Computed values

compound & space group & system & theory & remark & energy gain of the trapped state over the delocalized state [eV] \\
\hline
CsSbPo2 & P21/c, #14 & electron self-trapping & r2SCAN+rVV10 & no self-trapped carrier was found & 0.00 \\